- Pd3Cu in P63/mmc, (0001) surface, 8.9 Å film: rMS-RPBEl work function 4.88 eV
- rhombohedral PdCu in R3̄m, neutral C interstitial defect, Pd-rich environment, 32 atoms per supercell: PBEsol (remark: doubtful) formation energy 1.66 eV
- (112̄0)-oriented rhombohedral AuInSn₂ surface in R3m, thickness t = 4.3 Å: LDA computed band gap 0.00 eV
- trigonal Ga₂Al₄N₃As₃ in P3m1: optB86b-vdW density of states within about 0.4 eV of the Fermi level 0.087 states/eV per atom